Computed values

interstitial H in the HfO2/Ge(001) interface region (2.3 Å into the Ge from interface 2, lower (001) face of Ge against HfO2, bonded to 2 Ge at charge +1 and to 1 Ge at charge -1) was studied in HSE06 (remark: one site in one model; shallow levels aren't counted; its depth differs with its charge), where its thermodynamically stable charge state across the entire band gap of Ge equals -1 e.
Within r2SCAN, V_O near the Al2O3/Ge(001) interface (6.0 Å into amorphous Al2O3 from interface 2, the lower (001) face of Ge against Al2O3, site bonded to 3 Al) (remark: one site in one model; shallow levels aren't counted; includes a wider rearrangement of the stack; a lower structure may be missing) is found to have a thermodynamically stable charge state across the entire band gap of Ge of 2 e.